Computed values

Mo6PtGa [Pm-3], neutral Pt vacancy defect (Vac_{Pt}), 32-atom host supercell | optB88-vdW | electronic density of states near the Fermi level (within about 0.4 eV) 0.783 states/eV per atom
Mo2CuAl3 [P6_3/mmc] | PET-OMat-S (machine-learned potential) | bulk elastic modulus 156 GPa
WSi2C3 [I-4m2], (100) surface plane, 7.8-Å-thick slab | HSE06 | computed bandgap 0.0 eV
Ni2AuCu [I-4m2] | BEEF-vdW (remark: doubtful: it includes the strain energy of another functional's geometry) | formation energy 0.1 eV/atom
Sr2Pd4P3 [I-4m2], (100) surface plane, 6.3-Å-thick slab | HSE06 | WF 3.9 eV
SrMoF6 [P312], neutral native F interstitial (F_{i}), 24-atom host supercell | HSE06 | computed maximum gap around the Fermi energy 2.217 eV | computed E_gap (HOMO-LUMO) 0.454 eV | net magnetic moment of the simulation cell (spin only) 5 Bohr magnetons | maximum atom-resolved spin moment 1.262 Bohr magnetons
PdAu6In2 [C2/m], (010) surface, 8.2 Å film | HSEsol (remark: doubtful: it includes the strain energy of another functional's geometry) | surface energy 1.2 J/m2
Ta2NbWCo8 [P3m1], neutral W-on-Ta antisite (W_{Ta}) (next to 12 Co, 3 Ta and 1 W), 36-atom host supercell | vdW-DF-cx | electronic density of states near the Fermi level (within about 0.4 eV) 1.534 states/eV per atom | electron spin polarization in an energy window around E_F -10.28 % | net magnetic moment of the simulation cell (spin only) 14.26 Bohr magnetons | maximum atom-resolved spin moment 0.963 Bohr magnetons
Zn2SiO4-V [Imma], Ga substituting for Zn (site 2 of 3), 1 in 8 | r²SCAN | unit-cell parameter a 5.747 Å | unit-cell edge length b 11.55 Å | unit-cell edge length c 8.493 Å | average of the 6 shortest interatomic distances from the doping site 2.088 Å | per-atom volume change ΔV/V_0 1.929 %
Ba2HgPSb [P-1], neutral P vacancy defect (Vac_{P}), 30-atom supercell, elemental reference states | WC (remark: doubtful: it includes the strain energy of another functional's geometry) | defect formation enthalpy ΔH_f 2.1 eV
La2Pd4Ga3Al [P-4m2], neutral Pd vacancy defect (Vac_{Pd}) (site 3 of 3), 30-atom supercell, elemental reference states | r2SCAN+SOC (remark: doubtful: it includes the strain energy of another functional's geometry) | defect formation enthalpy ΔH_f 2.2 eV
BaInAgSSe2 [Cmcm] | PBEsol | bulk elastic modulus 50 GPa